Computed values

Calculations on NaK3N4Cl2 (Cm, no. 8) with PET-MAD-S 1.6 (machine-learned potential) yield a transverse acoustic velocity v_T in polycrystalline form of 2.430 km/s and a θ_D from the mean sound velocity of 287.3 K. Calculations on MgZn5Se6 (Pmm2) with PBEsol yield a transverse acoustic velocity v_T in polycrystalline form of 2.261 km/s and a θ_D from the mean sound velocity of 265.2 K.